Simulation summary

Within MACE-MPA-0 (machine-learned potential), TaCoGe in P4222 is found to have an energy of formation of -0.08 eV/atom.

Within r²SCAN, Mg2ZnP2 in Ibam, No. 72 is found to have an energy of formation of -0.55 eV/atom.